[r²SCAN] Ti2NbCr3Si3 (space group Amm2): volumetric mass density = 5.51 g/cm³, formation energy with respect to competing phases = 17 meV atom⁻¹, cohesive energy = 5.00 eV/atom, DOS(EF) = 0.36 per eV per atom
[r²SCAN+rVV10] HfZrSnO5 (space group P21/c): volumetric mass density = 7.25 g/cm³, formation energy with respect to competing phases = 109 meV atom⁻¹, cohesive energy = 6.93 eV/atom
[r²SCAN+rVV10] LaTiAs2 (space group Fd-3m): volumetric mass density = 6.24 g/cm³, formation energy with respect to competing phases = 120 meV atom⁻¹, cohesive energy = 5.16 eV/atom, DOS(EF) = 0.53 per eV per atom
[r²SCAN+rVV10] Mo5O14F2 (space group Cm): volumetric mass density = 4.75 g/cm³, formation energy with respect to competing phases = 24 meV atom⁻¹, cohesive energy = 5.57 eV/atom
[r²SCAN+rVV10] ScGa2CrSe6 (space group P21/c): volumetric mass density = 4.80 g/cm³, formation energy with respect to competing phases = 13 meV atom⁻¹, cohesive energy = 4.07 eV/atom
[r²SCAN] SmScRu2Si2 (space group Pmn21): volumetric mass density = 7.25 g/cm³, formation energy with respect to competing phases = 69 meV atom⁻¹, DOS(EF) = 0.77 per eV per atom
[GGA-PBEsol] Ni3Pd5Cu4 (space group P4/mmm): volumetric mass density = 10.63 g/cm³, formation energy with respect to competing phases = 30 meV atom⁻¹, DOS(EF) = 0.77 per eV per atom
[r²SCAN+rVV10] ErZrSbO5 (space group Pcca): volumetric mass density = 7.26 g/cm³, formation energy with respect to competing phases = 55 meV atom⁻¹
[r²SCAN] YZnON (space group P3m1): volumetric mass density = 5.73 g/cm³, formation energy with respect to competing phases = 66 meV atom⁻¹, cohesive energy = 5.22 eV/atom
[r²SCAN+rVV10] ZrRuP2 (space group Cmc21): volumetric mass density = 6.66 g/cm³, formation energy with respect to competing phases = 48 meV atom⁻¹, cohesive energy = 6.01 eV/atom, DOS(EF) = 0.23 per eV per atom
[r²SCAN] SrNiAg (space group Pnma): volumetric mass density = 6.43 g/cm³, formation energy with respect to competing phases = 237 meV atom⁻¹, cohesive energy = 3.06 eV/atom, DOS(EF) = 0.52 per eV per atom
[r²SCAN+U] Ba6Ni3Sc2IrO18 (space group R-3m): volumetric mass density = 6.34 g/cm³, formation energy with respect to competing phases = 31 meV atom⁻¹